Crystal & Symmetry & Theory & ΔH$_f$ [eV atom⁻¹] \\
\hline
Na2Pb3ThTe6 & C2/m & r2SCAN+rVV10 & -0.91 \\
HfNa$_5$As$_3$ & P2$_1$/c, No. 14 & DFT-r2SCAN & -0.75 \\
MoKCsO$_4$ & P2$_1$/m, No. 11 & DFT-r2SCAN & -2.26 \\
W2O2Te3Se4Cl8 & Cc & r2SCAN+U+rVV10 & -0.84 \\
Al$_4$PdGe & I4$_1$/amd, No. 141 & DFT-r2SCAN & -0.33 \\
AlMnFrF$_6$ & Imma, No. 74 & r2SCAN+U & -3.45 \\
BaCaHgP2 & Cmc21 & r2SCAN+rVV10 & -1.05 \\
In$_2$NiZr & Cmcm, No. 63 & DFT-r2SCAN & -0.33 \\
Sr$_3$Te$_2$S & P$\bar{3}$m1, No. 164 & r2SCAN+rVV10 & -2.15 \\
C$_6$H$_4$O$_4$N$_2$·2H$_2$O & P$\bar{1}$, No. 2 & r2SCAN+rVV10 & -0.65 \\
V$_3$GaFeSe$_8$ & R3m, No. 160 & DFT-r2SCAN & -0.81 \\
double perovskite HoBa$_2$SbO$_6$ & - & DFT-r2SCAN & -2.98 \\